Simulation summary

MnFeS2O8 (C2/m) by PBE+U => largest on-site spin moment 4.571 μB